Calculated properties

Pt2SeS (P-4m2), (101) surface by r²SCAN -> surface energy 0.81 J/m²
CuAuGa$_{2}$O$_{4}$ (P$\bar{6}$m2), (20$\bar{2}$1) slab by r²SCAN (remark: may be polar) -> surface energy 1.07 J/m²
CaCu5-type ThFe$_{5}$, (10$\bar{1}$0) slab by r²SCAN -> surface energy 1.89 J/m²
ullmannite-type PdSbS (P213), (100) surface by r²SCAN -> surface energy 0.49 J/m²